{"compound": "AlF₃ in the amorphous phase", "system": "reaction Al(C2H5)2* + F* + C2H6(g) → Al(C2H5)3* + HF(g) at a top Al atom (originally bonded to 5 F), cell area 1.39 nm²", "method": "HSE06-D3(BJ)//r2SCAN+rVV10", "remark": "not checked against measurements; a state may be metastable; one site of one small amorphous model", "reaction energy of the ligand's uptake [eV]": 3.00}
{"compound": "amorphous multicomponent oxide with In, Ga and Zn cations in a mole ratio of 2:1:2", "system": "Zn atom (bonded to 4 O; to 5 O without the defect; 3.98 Å from the defect) at an O vacancy holding two H (charge 0; as two H on metals; the missing O was bonded to 2 In and 2 Zn; nearest metals In at 2.2 Å, In at 2.2 Å, Zn at 2.6 Å, Zn at 3.1 Å and In at 3.7 Å)", "method": "LAK on r2SCAN geometries", "remark": "such values missed their lab check; a learned potential made the glass", "quadrupole coupling C_Q of ⁶⁷Zn [MHz]": 29.3}